According to r²SCAN+rVV10, the reaction [CHO2]* + Ru(tmm)(CO)3 → [CHO2]Ru(tmm)(CO)2* + CO (Ru(tmm)(CO)3 = tricarbonyl(trimethylenemethane)ruthenium) at a full inhibitor layer of HCOOH (bound by HCOOH + OH* → CHO2* + H2O; 4.1 per nm²), less one molecule per cell, on amorphous SiO2 with 4.1 OH/nm² (1.45 nm² cell) (remark: not checked against measurements; an unconfirmed saddle; one patch of a glass that a learned potential made; the slab has a lower form) has an energy of the transition state with respect to the separated reactants of 1.17 eV and an activation barrier relative to the adsorbed state of 1.76 eV.